Calculated properties

Task: estimate the hybrid DFT (HSE06) result for a neutral Nb vacancy (next to 7 Al, 5 Co and 4 Nb) in NbCoAl (Amm2) (36-atom cell).
Answer: density of states within about 0.4 eV of the Fermi level 0.565 states/eV per atom

Q: What does PET-OMat-S (machine-learned potential) give for Cs2AgCuBr6 (I4/mmm)?
A: The bulk modulus is 11 GPa.

Q: What does MACE-MPA-0 (machine-learned potential) give for Gd2Pd6In (P-3m1)?
A: The bulk modulus is 95 GPa.

Task: estimate the HSE12s result for a neutral In antisite on the Ga site (site 1 of 4) in Ga₉In₂Mg (P4/mmm) (24-site supercell).
Answer: density of states within about 0.4 eV of the Fermi level 0.370 states/eV per atom

Task: estimate the DFT (r2SCAN) result for Ca3Au2Ga7 (C2/m).
Answer: density of states within about 0.4 eV of the Fermi level 0.332 states/eV per atom

Q: What does DFT (r2SCAN) give for Ga₂MgTe₄ (I4̄2m)?
A: The formation energy is -0.58 eV per atom.

Q: What does hybrid DFT (HSE06) give for the Nb₂TiC₂ (110) surface (C2/c) (13.3-Å-thick slab)?
A: The work function is 3.54 eV.

Task: estimate the DFT (r2SCAN) result for substitutional Cu on the Ni site in NiRhP (P4/nmm) (site fraction 1/8) (remark: doubtful).
Answer: density of states within about 0.4 eV of the Fermi level 0.225 states/eV per atom

Task: estimate the DFT (r2SCAN) result for the (010) surface of SnGe3 (Imm2) (13.7 Å film, hydrogen-capped).
Answer: work function 4.33 eV

Q: What does SevenNet-0 (machine-learned potential) give for the neutral Sn vacancy (site 1 of 2) in Sn₃Co₂La₉ (P3̄m1) (relative to the pure elements, supercell of 28 atoms)?
A: The formation energy is 2.24 eV.

Task: estimate the hybrid DFT (HSE06) result for a (110) film of Ir2CoZn (about 8 Å thick, with Fe for the outermost Co).
Answer: net magnetic moment 0.56 μB per atom

Task: estimate the hybrid DFT (HSE06) result for VMo (Fd-3m).
Answer: density of states within about 0.4 eV of the Fermi level 0.736 states/eV per atom

Task: estimate the DFT-LDA result for the neutral Ca vacancy in CuAgYCa (F4̄3m) (32-site supercell).
Answer: density of states within about 0.4 eV of the Fermi level 0.753 states/eV per atom

Q: What does hybrid DFT (HSE06) give for a neutral F vacancy (6-fold site) in CsCuF3 (I4/mcm) (30-atom cell)?
A: The density of states within about 0.4 eV of the Fermi level is 0.164 states/eV per atom.

Q: What does SevenNet-0 (machine-learned potential) give for MnCrVTi (P4mm)?
A: The elastic constant C11 is 217.4 GPa, the elastic constant C12 is 80.51 GPa, the elastic constant C13 is 82.47 GPa, the elastic constant C33 is 232.3 GPa and the elastic constant C44 is -805.6 GPa.

Task: estimate the MACE-MPA-0 (machine-learned potential) result for L10 PtV.
Answer: formation energy -0.56 eV per atom

Task: estimate the rVV10 result for TaWS2Se2 (Cm).
Answer: lowest optical phonon at the zone centre (negative if imaginary) 86.63 cm⁻¹

Q: What does HSE06@PBE give for an isolated sheet of ordered In₀.₅Ga₀.₅Se (P3m1) (2-layer stack)?
A: The calculated smallest direct gap is 1.762 eV.

Q: What does WC give for a neutral P-on-As antisite in AlB2PAs2 (Imm2) (30-atom cell, from the pure elements) (remark: doubtful: it includes the strain energy of another functional's geometry)?
A: The formation energy is -0.48 eV.

Q: What does DFT (PBEsol) give for InFe₂Y₂ (P2/m)?
A: The elastic Debye temperature is 295.0 K.

Q: What does DFT (r2SCAN) give for a neutral Te-on-S antisite (next to 1 Sn and 2 Te) in a sheet of SnTeS4 (36-atom cell, from the pure elements)?
A: The formation energy is 0.31 eV.

Q: What does DFT (r2SCAN) give for the ordered PbSe₀.₇₅Te₀.₂₅ (100) surface (Imm2) (15.5-Å-thick slab) (remark: doubtful)?
A: The surface energy is 0.16 J/m².

Q: What does DFT (PBEsol) give for the neutral H interstitial in Ge₄Si₁₁C (Cm) (32-site supercell)?
A: The density of states within about 0.4 eV of the Fermi level is 0.095 states/eV per atom.

Q: What does rVV10 give for an isolated sheet of MoMgO₄ (C2/c) (2-layer stack)?
A: The cleavage energy is 0.45 J/m².